Computed values

| Compound | Symmetry | Case | Theory | Remark | Result |
|---|---|---|---|---|---|
| SrPdO3 | P63mc | - | PBEsol+DMFT | - | largest lasting magnetic moment of any d shell in the paramagnetic regime 0.000 μ_B; largest instantaneous d-shell magnetic moment 1.106 μ_B |
| AgSnTi | #216 | - | PBEsol+DMFT | not the ground state | largest lasting magnetic moment of any d shell in the paramagnetic regime 0.660 μ_B; largest instantaneous d-shell magnetic moment 1.788 μ_B; m*/m_band 1.524 |
| ordered ScZr₀.₅Ti₀.₅Au₄ | #139 | - | PBEsol+DMFT | - | largest lasting magnetic moment of any d shell in the paramagnetic regime 0.654 μ_B; largest instantaneous d-shell magnetic moment 1.718 μ_B; m*/m_band 1.389 |
| half-Heusler BiCoHf | - | - | PBEsol+DMFT | - | largest lasting magnetic moment of any d shell in the paramagnetic regime 0.022 μ_B; largest instantaneous d-shell magnetic moment 1.341 μ_B |
| HfSnTaTi | #99 | - | PBEsol+DMFT | - | largest lasting magnetic moment of any d shell in the paramagnetic regime 0.110 μ_B; largest instantaneous d-shell magnetic moment 1.631 μ_B; m*/m_band 1.064 |
| ordered Ag₂AuTa₀.₅Nb₀.₅Se₁.₅S₂.₅ | #6 | - | PBEsol+DMFT | - | largest lasting magnetic moment of any d shell in the paramagnetic regime 0.049 μ_B; largest instantaneous d-shell magnetic moment 1.674 μ_B |
| BaLaNi₂Sb₂ | #164 | - | PBEsol+DMFT | - | largest lasting magnetic moment of any d shell in the paramagnetic regime 0.133 μ_B; largest instantaneous d-shell magnetic moment 0.951 μ_B; m*/m_band 1.416 |
| Fe₅Mn₃ | #155 | - | PBEsol+DMFT | - | largest lasting magnetic moment of any d shell in the paramagnetic regime 3.247 μ_B; largest instantaneous d-shell magnetic moment 3.490 μ_B |
| Ni₄Pt | #87 | uniaxially strained by -1.5% along [110] | PBEsol+DMFT | - | largest lasting magnetic moment of any d shell in the paramagnetic regime 0.330 μ_B; largest instantaneous d-shell magnetic moment 1.051 μ_B; m*/m_band 2.060 |
| Ge₂NiPtSi₂ | #166 | uniaxially strained by -1.2% along [0001] | PBEsol+DMFT | - | largest lasting magnetic moment of any d shell in the paramagnetic regime 0.022 μ_B; largest instantaneous d-shell magnetic moment 0.988 μ_B; m*/m_band 1.057 |
| VPdPt2 | P4/mmm | - | PBEsol+DMFT | - | largest lasting magnetic moment of any d shell in the paramagnetic regime 1.320 μ_B; largest instantaneous d-shell magnetic moment 2.206 μ_B; m*/m_band 2.099 |
| Mn₄S₂Te₃Zn | #160 | - | PBEsol+DMFT | - | largest lasting magnetic moment of any d shell in the paramagnetic regime 4.832 μ_B; largest instantaneous d-shell magnetic moment 4.850 μ_B |
| MgO₄Ru | #30 | (001)-plane biaxial strain: -0.8% | PBEsol+DMFT | - | largest lasting magnetic moment of any d shell in the paramagnetic regime 0.430 μ_B; largest instantaneous d-shell magnetic moment 1.731 μ_B; m*/m_band 1.302 |
| Ru3AuAl4 | Pmmm | - | PBEsol+DMFT | - | largest lasting magnetic moment of any d shell in the paramagnetic regime 0.050 μ_B; largest instantaneous d-shell magnetic moment 1.370 μ_B; m*/m_band 1.098 |
| Fe5Si | C2/m | - | PBEsol+DMFT | - | largest lasting magnetic moment of any d shell in the paramagnetic regime 2.206 μ_B; largest instantaneous d-shell magnetic moment 2.530 μ_B |
| Fe3PdB2 | Fmm2 | - | PBEsol+DMFT | - | largest lasting magnetic moment of any d shell in the paramagnetic regime 1.743 μ_B; largest instantaneous d-shell magnetic moment 2.306 μ_B; m*/m_band 3.403 |
| Rh₃SbZn₂ | #164 | - | PBEsol+DMFT | - | largest lasting magnetic moment of any d shell in the paramagnetic regime 0.067 μ_B; largest instantaneous d-shell magnetic moment 1.092 μ_B; m*/m_band 1.104 |
| P₂Pd₂Ta | #164 | - | PBEsol+DMFT | - | largest lasting magnetic moment of any d shell in the paramagnetic regime 0.008 μ_B; largest instantaneous d-shell magnetic moment 0.786 μ_B; m*/m_band 1.019 |
| PbV₅ | #65 | - | PBEsol+DMFT | - | largest lasting magnetic moment of any d shell in the paramagnetic regime 0.416 μ_B; largest instantaneous d-shell magnetic moment 1.983 μ_B; m*/m_band 1.359 |
| cubic perovskite FeO₃Sr | #221 | (110)-plane biaxial strain: -3% | PBEsol+DMFT | - | largest lasting magnetic moment of any d shell in the paramagnetic regime 3.633 μ_B; largest instantaneous d-shell magnetic moment 3.808 μ_B |
| AlMgPtRu | #216 | - | PBEsol+DMFT | - | largest lasting magnetic moment of any d shell in the paramagnetic regime 0.068 μ_B; largest instantaneous d-shell magnetic moment 1.337 μ_B; m*/m_band 1.129 |
| Ba₂CuO₄PdSe₂Sr₂ | #119 | - | PBEsol+DMFT | - | largest lasting magnetic moment of any d shell in the paramagnetic regime 0.802 μ_B; largest instantaneous d-shell magnetic moment 0.934 μ_B |
| C₃Hf₂Ti | #139 | - | PBEsol+DMFT | - | largest lasting magnetic moment of any d shell in the paramagnetic regime 0.042 μ_B; largest instantaneous d-shell magnetic moment 1.474 μ_B; m*/m_band 1.017 |
| MoNb₂Rh | #225 | - | PBEsol+DMFT | - | largest lasting magnetic moment of any d shell in the paramagnetic regime 0.142 μ_B; largest instantaneous d-shell magnetic moment 1.728 μ_B; m*/m_band 1.131 |